Simulation summary

At the Hartree-Fock level, AgVF6 (C2/m, #12) (uniaxially strained by +1% along [010]) shows a calculated minimum direct band gap of 10.62 eV.

According to r2SCAN, K3H2Br (P-3m1, #164) has a cell volume per atom of 27 A^3/atom.

According to r2SCAN, MgCu4P2 (P42/mnm, #136) (under biaxial strain of -1.6% in the (001) plane) has an out-of-plane strain ε⊥ for the (001) orientation of 1.583 %.

At the AM05 level, NiCo2In3 (P4/mmm, #123) shows a cell volume per atom of 15 A^3/atom.

According to HSE06, SrAg2Zn2 (I4/mmm, #139) has a mean density of states in a window of roughly ±0.2 eV centred on EF of 0.421 states/eV per atom.

According to PBEsol, SrSn4Se5 (Immm, #71) (-3% axial strain along [010] at fixed cross-section) has a strain energy per atom of 11.86 meV per atom and a tension-positive uniaxial stress of -4.891 GPa.

According to PBEsol, Cd4Zn2Se3STe2 (C2, #5) has a calculated electronic band gap of 0.4 eV.

At the r2SCAN level, ZrW2N3 (R32, #155) (constrained to the TiW2N3 lattice) shows a phonon contribution to the basal-plane electrical resistivity at 300 K of 24.90 uOhm cm, a phonon resistivity ρph parallel to c at T = 300 K of 39.20 uOhm cm, an electron-phonon interaction constant lambda of 0.558 and a mean free path of electrons at 300 K of 4.944 nm.